DFT results

crystal  space group  functional  calculated G₀W₀ quasiparticle gap (excitonic effects neglected) [eV]
alpha-Hf2O(PO4)2  C2/m  G0W0 from r²SCAN, before the exciton  8.08
Ca$_3$BN$_3$  P4/mmm, #123  G0W0 from r²SCAN, before the exciton  1.72